Task: estimate the r²SCAN+rVV10 result for the etch step (*O)SiF3 + HCl(g) + H2O(g) → *OH + H2O(g) + SiClF3(g) (HCl breaking the last Si-O back bond, with H2O as the proton's relay; once the site has reacted with 2 HF) on OH-terminated SiO2(101) (α-cristobalite, single silanols, 4.9 OH nm⁻²) (A_cell = 1.63 nm²) (remark: a proton is already shared or passed in the adsorbed state).
Answer: zero-point correction to the co-adsorption energy of both molecules before reaction 0.23 eV

Q: What does RPBE//r²SCAN+rVV10 give for a neutral Te atom on As's site in GaAs (111)A (clean, 2x2 reconstruction) (in-plane supercell area 1.66 nm²) (remark: r2SCAN+rVV10 missed its lab check; may include the trapping of the dopant's carrier)?
A: The segregation energy from the sixth atomic layer to the second atomic layer (a fourfold site) (negative if favourable) is -0.26 eV, the segregation energy from the sixth atomic layer to the second atomic layer (a threefold site) (negative if favourable) is -0.34 eV and the segregation energy from the sixth atomic layer to the fourth atomic layer (negative if favourable) is -0.15 eV.

Task: estimate the ωB97M-V//r²SCAN+rVV10 result for the ligand transfer F* + HBr → Br* + HF, which hands Br to a top Hf atom (originally bonded to 6 F) on HfF4(100) surface (1.52 nm² slab cell) (remark: not checked against measurements).
Answer: adsorption energy before reaction (negative if bound) -0.64 eV, reaction energy (from the separated reactants to the separated products) 0.23 eV, reaction energy (from the separated reactants to the adsorbed products, before desorption) -0.25 eV and desorption energy of the gaseous product 0.48 eV

Task: estimate the DD-PBE0 on r²SCAN geometries result for an extra Rh atom in amorphous SiO2 with one OH group to six Si (charge +1, Fermi level at mid-gap, mean over cells' lowest sites) (remark: not checked against measurements; the glass is a bond-switching model).
Answer: solution energy (against a free Rh atom) -2.55 eV

Task: estimate the rev-vdW-DF2 result for the band of the bend of OH bonded to Hf and two La (the lower in wavenumber of 2 such; one mode per cell) at the reacting site after the step O-H* + O-HfCl3* → (O)2HfCl2* + HCl (earlier: HfCl4 binds at O-H and loses Cl as HCl) on hydroxylated h-La2O3(0001) slab carrying 10.0 OH groups per nm² (1.2 nm² per periodic cell) (remark: such values missed their lab check in r2SCAN+rVV10; one of several forms of this termination; the product may have lower forms).
Answer: harmonic wavenumber 623 cm-1

Q: What does r²SCAN+rVV10 give for a surface O atom (bonded to 2 Ga, and to Hf of the adsorbate; 0.1 Å below the adsorbate-free surface's top heavy atom) beside the adsorbed product of the step Hf(NMe2)4 → Hf(NMe2)3* + NMe2* on bare β-Ga2O3(010) (coverage 0.73 per nm²) (remark: the surface is metastable, as it has a lower form; the product may have lower forms)?
A: The shortest bond length O-Ga is 1.83 Å, the longest bond length O-Ga is 1.98 Å and the bond length O-Hf (to the adsorbate) is 2.11 Å.

Task: estimate the r²SCAN on HSE06 geometries result for the Ca–Zr complex (Ca_Al–Zr_Al) in wurtzite aluminum nitride [P63mc, #186] (charge +1, spin 1/2, about C1 symmetry, nucleus: Al with 4 N at 1.86 to 1.94 Å, 1.94 Å from the atom with the most spin).
Answer: quadrupole coupling eQVzz/h of ²⁷Al 8.90 MHz and net spin on the atom (in its Voronoi cell) -0.002 electrons

Q: What does r²SCAN+rVV10 give for a C atom (bonded to H, O and 2 C) of intact adsorbed iPrOH on hydroxylated m-HfO2(-111) termination (per nm²: 2.3 terminal OH, 2.3 μ-OH, 2.3 H2O) (0.76 nm⁻² coverage)?
A: The bond length C-H is 1.10 Å, the bond length C-O is 1.45 Å, the bond length C-C is 1.51 Å and the height above the adsorbate-free surface's top heavy atom is 1.5 Å.